DFT results

With GGA-PBEsol, we obtain for the (112̄0) surface of PtCoO₂ (R3̄m) (4.2 Å thin film) a D(E) averaged from about 0.2 eV below to about 0.2 eV above E_F of 0.900 states/eV per atom, a spin polarisation near the Fermi level of -19.22 % and a maximum site-projected spin moment of 1.602 μ_B.
With GGA-PBE, we obtain for SnGe4Si (P3m1) (remark: doubtful) a D(E) averaged from about 0.2 eV below to about 0.2 eV above E_F of 0.055 states/eV per atom.
With DFT-LDA, we obtain for the (111) surface of face-centered cubic Pd (15.7 Å thin film) a D(E) averaged from about 0.2 eV below to about 0.2 eV above E_F of 2.157 states/eV per atom.
With rSCAN, we obtain for a 2D sheet of NbSTe (R3m) (number of layers: 3) a D(E) averaged from about 0.2 eV below to about 0.2 eV above E_F of 1.042 states/eV per atom.
With GGA-PBE, we obtain for the (10-10) surface of NiPt (R-3m) (4.7 Å film) a D(E) averaged from about 0.2 eV below to about 0.2 eV above E_F of 1.801 states/eV per atom, a spin polarisation near the Fermi level of -61.81 % and a maximum site-projected spin moment of 0.899 μ_B.
With SCAN, we obtain for a 2D sheet of AlNbTe₄ (P2/m) (1L) (remark: doubtful) a D(E) averaged from about 0.2 eV below to about 0.2 eV above E_F of 0.283 states/eV per atom.
Calculations on the (112̄0) surface of Co₂AlSi₂ (P3̄m1) (5.8 Å thin film) with GGA-PBEsol yield a D(E) averaged from about 0.2 eV below to about 0.2 eV above E_F of 0.593 states/eV per atom.
Calculations on the (110) surface of gamma-TiAl (8.0 Å thin film) with DFT-LDA yield a D(E) averaged from about 0.2 eV below to about 0.2 eV above E_F of 1.009 states/eV per atom.
With GGA-PBEsol, we obtain for the (001) surface of Ru₃Rh (Cmcm) (8.6 Å thin film) a D(E) averaged from about 0.2 eV below to about 0.2 eV above E_F of 1.209 states/eV per atom.
Calculations on the (110) surface of VAu₄ (I4/m) (4.5 Å thin film) with GGA-PBEsol yield a D(E) averaged from about 0.2 eV below to about 0.2 eV above E_F of 0.882 states/eV per atom, a spin polarisation near the Fermi level of 65.17 % and a maximum site-projected spin moment of 1.906 μ_B.
With GGA-PBEsol, we obtain for rocksalt LaTe (Fm3̄m) a D(E) averaged from about 0.2 eV below to about 0.2 eV above E_F of 0.691 states/eV per atom and an average band velocity magnitude at E_F of 6.445 10⁵ m/s.
Calculations on the (110) surface of LaBi2 (Cmce) (4.6 Å film) with GGA-PBEsol (remark: doubtful) yield a D(E) averaged from about 0.2 eV below to about 0.2 eV above E_F of 0.269 states/eV per atom.
With GGA-PBE, we obtain for ZrTiN2 (P4/mmm) a D(E) averaged from about 0.2 eV below to about 0.2 eV above E_F of 0.428 states/eV per atom and an average band velocity magnitude at E_F of 7.138 10⁵ m/s.
With PBE+D3(BJ), we obtain for a 2D sheet of MoVS₄ (Pmma) (number of layers: 3) a D(E) averaged from about 0.2 eV below to about 0.2 eV above E_F of 0.534 states/eV per atom.
With r²SCAN, we obtain for the (112̄0) surface of WC-type NbN (7.3 Å thin film) a D(E) averaged from about 0.2 eV below to about 0.2 eV above E_F of 0.528 states/eV per atom.
With DFT-LDA, we obtain for the (112̄0) surface of FePd (R3̄m) (5.3 Å thin film) a D(E) averaged from about 0.2 eV below to about 0.2 eV above E_F of 0.865 states/eV per atom, a spin polarisation near the Fermi level of -70.64 % and a maximum site-projected spin moment of 3.113 μ_B.
With GGA-PBE, we obtain for the (001) surface of IrPtSi₂ (P2₁/m) (6.1 Å thin film) a D(E) averaged from about 0.2 eV below to about 0.2 eV above E_F of 0.386 states/eV per atom.
With GGA-PBEsol, we obtain for the (101̄0) surface of CoNi₂Al₃ (P3̄m1) (14.0 Å thin film) a D(E) averaged from about 0.2 eV below to about 0.2 eV above E_F of 0.620 states/eV per atom.
With r²SCAN, we obtain for the (110) surface of CrAu4 (I4/m) (4.6 Å film) a D(E) averaged from about 0.2 eV below to about 0.2 eV above E_F of 0.413 states/eV per atom, a spin polarisation near the Fermi level of 36.63 % and a maximum site-projected spin moment of 3.892 μ_B.
Calculations on the (11-20) surface of Ti2CN (R-3m) (7.5 Å film) with r²SCAN yield a D(E) averaged from about 0.2 eV below to about 0.2 eV above E_F of 0.319 states/eV per atom.
Calculations on the (010) surface of ordered W₀.₅Mo₀.₅O₂ (Cmmm) (7.0 Å thin film) with r²SCAN yield a D(E) averaged from about 0.2 eV below to about 0.2 eV above E_F of 0.401 states/eV per atom.
With GGA-PBE, we obtain for the (010) surface of WTiSi₂ (P6̄m2) (8.9 Å thin film) a D(E) averaged from about 0.2 eV below to about 0.2 eV above E_F of 0.787 states/eV per atom.
Calculations on the (100) surface of YNi₂Si₂ (I4/mmm) (4.0 Å thin film) with GGA-PBE yield a D(E) averaged from about 0.2 eV below to about 0.2 eV above E_F of 0.783 states/eV per atom.
Calculations on the (001) surface of MoCrSi2 (P21) (14.1 Å film) with r²SCAN yield a D(E) averaged from about 0.2 eV below to about 0.2 eV above E_F of 0.767 states/eV per atom.